DFT results

ZnSc4GeC2 (P-6m2, hexagonal) | r2SCAN | mean atoms-in-molecules (AIM) charge on Sc: 1.65 e | mean atoms-in-molecules (AIM) charge on Zn: -0.96 e | mean atoms-in-molecules (AIM) charge on Ge: -1.20 e | mean atoms-in-molecules (AIM) charge on C: -2.21 e